compound  case  theory  remark  result
gas-phase dissociative electron attachment e⁻ + SnMe(NMe2)3 → Sn(NMe2)3⁻ + CH3  -  PBE0-D3(BJ)//ωB97X-D3(BJ)  not checked against measurements  thermochemical threshold energy at 0 K 0.41 eV
h-BN-like ZnO with 33.3% Cd substitution on the cation sublattice, layers constrained to be planar  stress-free, Zn32Cd16O48 SQS supercell, one configuration  r²SCAN+rVV10  -  volume per cation site 24.94 Å³; c/a ratio 1.292
otherwise H-covered 4H-SiC(0001)  reaction NH3(g) → NH2* + H* (dissociative adsorption) at two neighbouring top atoms (bare Si and bare Si), 0.98 nm² cell  transition-state theory on ωB97M-V//r²SCAN+rVV10  r2SCAN+rVV10 missed its lab check on barriers; a spin crossing wasn't calculated  log10 of the rate constant of crossing the barrier in s⁻¹ (from the adsorbed state, 1100 °C) 12.5; log10 of the rate constant of crossing the barrier in s⁻¹ (from the adsorbed state, 1350 °C) 12.6; log10 of the rate constant of crossing the barrier in s⁻¹ (from the adsorbed state, 1600 °C) 12.7
the aqueous cleavage of the Ge-O bond of Ge(OH)3-OGe(OH)3 (a cluster model of GeO2) by NH3  3 further explicit waters, etchant at 1 mol/L, associative path  ωB97M-V/SMD//B3LYP-D4  this method missed its lab check  Gibbs energy of the reactant complex relative to the separated reactants (25 °C) 12.9 kJ/mol; Gibbs energy of the first transition state relative to the separated reactants (Ge-N forms, 25 °C) 26.5 kJ/mol; Gibbs energy of the first intermediate relative to the separated reactants (adduct, 25 °C) 0.8 kJ/mol; Gibbs energy of the second transition state relative to the separated reactants (Ge-O forms, 25 °C) 29.1 kJ/mol; Gibbs energy of the second intermediate relative to the separated reactants (adduct, 25 °C) 21.2 kJ/mol; Gibbs energy of the third transition state relative to the separated reactants (2 H transfers, 25 °C) 56.3 kJ/mol
F-doped silicon oxide (SiOF) with 7 at.% F (amorphous Si36F8O68 model)  one N2 molecule, solute at rest in its lowest-energy site in one amorphous cell, centred 3.11 Å from the nearest atom of the solute-free host, minimum solute–host separation r(N–F) = 3.07 Å  r²SCAN+rVV10  the glass is a bond-switching model  harmonic wavenumber of the guest with the glass held still (highest mode) 2490 cm-1; harmonic wavenumber of the guest with the glass held still (2nd highest mode) 120 cm-1; harmonic wavenumber of the guest with the glass held still (3rd highest mode) 100 cm-1; harmonic wavenumber of the guest with the glass held still (4th highest mode) 80 cm-1; harmonic wavenumber of the guest with the glass held still (5th highest mode) 60 cm-1; harmonic wavenumber of the guest with the glass held still (6th highest mode) 40 cm-1
the aqueous cleavage of the Si-O bond of SiF3-OSi(OH)F2 (a cluster model of SiO2) by F⁻  3 further explicit waters, etchant at 1 mol/L, associative path  LC-ωPBE-D3(BJ)/SMD//B3LYP-D4  this method missed its lab check; the vibrations don't confirm a saddle  Gibbs energy of the fourth transition state relative to the separated reactants (Si-O breaks, 25 °C) -11.2 kJ/mol
an O vacancy near the interface of amorphous ZrO2 on amorphous SiO2  0.3 Å into the amorphous ZrO2 from interface 1, total charge +1, reaction: H in the O vacancy → the vacancy + H on a nearby anion  HSE06 + transition-state theory with a kT/h prefactor  one path at one site in one model; may include a change elsewhere in the stack; not checked against measurements  log10 of the zero-point-corrected forward rate per second (at 125 °C) -11.5; log10 of the zero-point-corrected forward rate per second (at 400 °C) -1.3
CH3CH2C on the Si-terminated (111) surface of C54-phase TiSi2  -  optB88-vdW//rev-vdW-DF2  the same calculation in rev-vdW-DF2 missed its lab check  formation energy (against CH4(g) and H2(g)) 2.38 eV
non-polar orthorhombic (Pbcn) Hf0.5Zr0.5O2 with Y on 12.5% of the cation sites and Ta on 12.5% of the cation sites  stress-free, one quasi-random Hf12Zr12Y4Ta4O64 cell  r²SCAN  not checked against measurements  energy relative to the polar Pca21 phase 20.9 meV per formula unit
gas-phase ion-pair formation e⁻ + Ru(allyl)Cl(CO)3 → Ru(allyl)(CO)3⁺ + Cl⁻ + e⁻  -  r²SCAN-D4//ωB97X-D3(BJ)  not checked against measurements  thermochemical threshold energy at 0 K 6.77 eV
gas-phase reaction Pd(guan)2 → Pd(guan) + guan  guan: N,N'-diisopropyl-2-dimethylamidoguanidinato  a collision-limit estimate on PBE0-D3(BJ)  not checked against measurements  log10 of an upper bound on the high-pressure rate constant in s⁻¹ (200 °C) -13.7; log10 of an upper bound on the high-pressure rate constant in s⁻¹ (300 °C) -7.4; log10 of an upper bound on the high-pressure rate constant in s⁻¹ (400 °C) -3.0
bare Mo(110) surface  C atom (bonded to 3 H and C; one of 2 alike) of intact adsorbed tricarbonyl(2,3-dimethylbutadiene)ruthenium, coverage 0.89 × 10¹⁴ cm⁻²  r²SCAN ΔSCF on r²SCAN+rVV10 geometries  not checked against measurements; at best metastable, as a reacted form is lower  initial-state part of the C 1s shift (relative to C bonded to 3 H and C in gaseous Ru(dmbd)(CO)3, after adding the adsorbate-free surface's work function) 0.29 eV
gas-phase ion-pair formation e⁻ + WF5(OEt) → WF5⁻ + OEt⁺ (rearranged) + e⁻  -  B2GP-PLYP-D3(BJ)//ωB97X-D3(BJ)  not checked against measurements  thermochemical threshold energy at 0 K 8.12 eV
the sublimation 1/2 Ga2(C2H7N2)2H4(s) → GaC2H9N2(g) (C2H7N2 has SMILES CN(C)[NH-])  molecular crystal, space group Cc, 2 formula units per primitive cell  PBE0-D4//rev-vdW-DF2  the same calculation in rev-vdW-DF2 missed its lab check on differences between like compounds  static sublimation energy (no vibrations) 149.3 kJ/mol; sublimation enthalpy at 298 K 141.9 kJ/mol
amorphous InGaZnO4  H atom (neighbours In at 1.81 Å (which has 4 O), In at 2.02 Å (5 O); nearest O at 2.61 and 2.71 Å) at interstitial H (charge -1; as H on metal; nearest metals In at 1.8 Å, In at 2.0 Å, Ga at 3.0 Å, Ga at 3.0 Å and In at 3.1 Å)  r²SCAN  such values missed their lab check, which had only other elements; a learned potential made the glass; usually not the lowest form at this charge; includes a lasting rearrangement of the glass  quadrupole coupling C_Q of ²H 0.056 MHz; field-gradient asymmetry η 0.35
N_O in amorphous In-Ga-Zn-O (In:Ga:Zn = 3:2:1)  site-averaged  DD-PBE0  a learned potential made the glass; not checked against measurements, and a related check on crystals missed  transition level below conduction band (+1/-1) 1.25 eV; transition level above valence band (+1/-1) 2.04 eV
α-cristobalite SiO2(101) with 4.9 Q³ silanols/nm²  O atom (in C6H20HfN3O3Sn; bonded to H, Sn and Hf) of the adsorbed product of the step Sn-O-H* + Hf(NMe2)4 → Sn-O-Hf(NMe2)3* + HNMe2 (earlier: SnCl4 binds at O-H and loses Cl as HCl, then H2O replaces the grafted group's Cl with OH, releasing HCl (three times)), coverage 0.61 × 10¹⁴ cm⁻²  PBEsol ΔSCF on r²SCAN+rVV10 geometries  its lab check passed, but had no case like this; the product may have lower forms  core-level O 1s binding energy (from the vacuum level of the adsorbate-free surface, calibrated to one measured line) 537.69 eV; core-level O 1s binding-energy shift (relative to the substrate's own line) -0.26 eV
reaction of adsorbed cyclo[CH(O)CHCH2CH2CHCH] with adsorbed O to adsorbed cyclo[CH(O)CHCH2CHCHCH] and OH on Ir(211)  -  r²SCAN+rVV10//rev-vdW-DF2  not checked against measurements  reaction energy (each species adsorbed separately) -0.58 eV
In-doped polar orthorhombic HfO2 (Pca2₁) with In on 18.8% of cation sites and charge-compensating vacancies on 4.69% of O sites  stress-free, Hf26In6O61 SQS supercell, one configuration  DFT-LDA  not checked against measurements  lattice constant a 5.150 Å; lattice constant b 5.019 Å; lattice constant c 5.047 Å
rock salt AlN with Zn on 16.7% of the cation sites and Zr on 16.7% of the cation sites  stress-free, one quasi-random Al32Zn8Zr8N48 cell  GGA-PBEsol  the same calculation in HSE06 missed its lab check  theoretical band gap (counting any defect levels) 1.27 eV
decomposition SiCl2* → SiCl* + Cl* over Ni-terminated δ-Ni2Si(100), indexed with b < a < c  -  r²SCAN+rVV10//rev-vdW-DF2  not checked against measurements  reaction energy (each species adsorbed separately) -0.01 eV
gaseous LaCp2Cl  -  PBE0-D3(BJ)  -  dipole moment 3.27 D; HOMO energy -6.80 eV; theoretical HOMO-LUMO gap 5.09 eV; zero-point energy 440.2 kJ/mol; standard entropy at 298 K 481 J/(mol K); harmonic wavenumber of the strongest infrared band 792 cm-1
PH3–graphene adsorption complex (freestanding sheet)  0.77 intact molecules per nm²  r²SCAN+rVV10  not checked against measurements  adsorption energy (negative if bound) -0.19 eV
W_Ta in a-Ta4N  site-averaged  RPBE on r²SCAN geometries  not checked against measurements; a learned potential made the glass; sites were chosen for an easy hop of the host's atom  barrier to hop into a neighbouring Ta vacancy 1.21 eV